{"formula": "Tl₂PtBr₄", "sg": "I4/mmm", "case": "gap: HSE06, wavelength: 589, thickness: 500", "xc": "r2SCAN", "theoretical Kane energy at the minimum direct band gap [eV]": 0.00}
{"formula": "CdI₂ (cadmium(II) iodide)", "sg": "P-3m1", "xc": "r2SCAN+D4", "theoretical Kane energy at the minimum direct band gap [eV]": 0.00, "theoretical absorption onset offset E_onset − Eg [eV]": 0.43}
{"formula": "Ta₂Pt₃Se₈", "sg": "Pbam", "xc": "r2SCAN", "theoretical Kane energy at the minimum direct band gap [eV]": 0.00}
{"formula": "CaThNb₂O₈", "sg": "C2", "xc": "r2SCAN", "theoretical Kane energy at the minimum direct band gap [eV]": 0.25}
{"formula": "RbCu₂TaS₄", "sg": "Ama2", "xc": "r2SCAN", "theoretical Kane energy at the minimum direct band gap [eV]": 0.01}
{"formula": "rhombohedral yttrium oxyfluoride", "xc": "r2SCAN", "theoretical Kane energy at the minimum direct band gap [eV]": 0.14}
{"formula": "BaBO2(OH)", "sg": "P21/c", "case": "gap: HSE06, wavelength: 589, thickness: 500", "xc": "r2SCAN", "theoretical Kane energy at the minimum direct band gap [eV]": 0.00}
{"formula": "CaB₂O₄ (calcium metaborate)", "sg": "Pbcn", "xc": "r2SCAN+rVV10", "theoretical Kane energy at the minimum direct band gap [eV]": 1.54}
{"formula": "Ba₃CuZnSb₃", "sg": "P-6", "xc": "r2SCAN", "theoretical Kane energy at the minimum direct band gap [eV]": 0.00}
{"formula": "calcite-type AlBO3", "sg": "R-3c", "xc": "r2SCAN", "theoretical Kane energy at the minimum direct band gap [eV]": 0.20}
{"formula": "KCuO₂ (potassium cuprate(III))", "sg": "Cmcm", "xc": "r2SCAN", "theoretical Kane energy at the minimum direct band gap [eV]": 0.00}
{"formula": "Na₅HfAs₃", "sg": "P2₁/c", "xc": "r2SCAN", "theoretical Kane energy at the minimum direct band gap [eV]": 0.02}
{"formula": "SrGaAsO", "sg": "R3m", "xc": "r2SCAN", "theoretical Kane energy at the minimum direct band gap [eV]": 13.47}
{"formula": "NaCuS", "sg": "Cmcm", "xc": "r2SCAN+rVV10", "theoretical Kane energy at the minimum direct band gap [eV]": 3.19}
{"formula": "Li₂Ge₃ON₄", "sg": "P2₁", "xc": "r2SCAN+rVV10", "theoretical Kane energy at the minimum direct band gap [eV]": 3.05}
{"formula": "Sn₂TeI₂", "sg": "R-3m", "xc": "r2SCAN+rVV10", "theoretical Kane energy at the minimum direct band gap [eV]": 0.48}
{"formula": "Ba₂FeH₆", "sg": "Fm-3m", "xc": "r2SCAN", "theoretical Kane energy at the minimum direct band gap [eV]": 0.00, "theoretical absorption onset offset E_onset − Eg [eV]": 0.26}
{"formula": "Li₄SrP₂", "sg": "R-3m", "xc": "r2SCAN+rVV10", "theoretical Kane energy at the minimum direct band gap [eV]": 0.37}
{"formula": "Li2BaSnSe4", "sg": "I-42m", "xc": "r2SCAN+rVV10", "theoretical Kane energy at the minimum direct band gap [eV]": 0.00, "theoretical absorption onset offset E_onset − Eg [eV]": 0.76}
{"formula": "CdGaPS", "sg": "R3m", "xc": "r2SCAN", "theoretical Kane energy at the minimum direct band gap [eV]": 8.44}
{"formula": "K₂NiCl₆", "sg": "Fm-3m", "xc": "r2SCAN+rVV10", "theoretical Kane energy at the minimum direct band gap [eV]": 0.00, "theoretical absorption onset offset E_onset − Eg [eV]": 0.71}
{"formula": "NaNbTe2", "sg": "P63/mmc", "case": "gap: HSE06, wavelength: 1064, thickness: 500", "xc": "r2SCAN+rVV10", "theoretical Kane energy at the minimum direct band gap [eV]": 1.85}
{"formula": "Cu₂ZnGeSe₄ (CZGSe)", "sg": "I-4", "xc": "r2SCAN", "theoretical Kane energy at the minimum direct band gap [eV]": 1.81}
{"formula": "K₄HfTe₄", "sg": "Pnma", "xc": "r2SCAN+rVV10", "theoretical Kane energy at the minimum direct band gap [eV]": 0.22}
{"formula": "InGa₃Se₂S₂", "sg": "P3m1", "xc": "r2SCAN", "theoretical Kane energy at the minimum direct band gap [eV]": 2.74, "theoretical absorption onset offset E_onset − Eg [eV]": 0.49}
{"formula": "Na₂AuAs", "sg": "Cmcm", "xc": "r2SCAN+rVV10", "theoretical Kane energy at the minimum direct band gap [eV]": 0.73, "theoretical absorption onset offset E_onset − Eg [eV]": 0.32}
{"formula": "KB₅C", "sg": "Pnma", "xc": "r2SCAN+rVV10", "theoretical Kane energy at the minimum direct band gap [eV]": 0.14}
{"formula": "Ca(OH)F", "sg": "P2₁3", "case": "gap: HSE06, wavelength: 193, thickness: 500", "xc": "r2SCAN", "theoretical Kane energy at the minimum direct band gap [eV]": 4.09}
{"formula": "HgTiO3", "sg": "R3c", "xc": "r2SCAN", "theoretical Kane energy at the minimum direct band gap [eV]": 0.14}
{"formula": "BaAlGeH", "sg": "P3m1", "xc": "r2SCAN", "theoretical Kane energy at the minimum direct band gap [eV]": 1.13, "theoretical absorption onset offset E_onset − Eg [eV]": 0.40}
{"formula": "delafossite copper gallium oxide", "sg": "R-3m", "case": "gap: HSE06, wavelength: 589, thickness: 500", "xc": "r2SCAN", "theoretical Kane energy at the minimum direct band gap [eV]": 0.00}
{"formula": "CsGeBr₂Cl", "sg": "Cmcm", "xc": "r2SCAN+rVV10", "theoretical Kane energy at the minimum direct band gap [eV]": 2.90}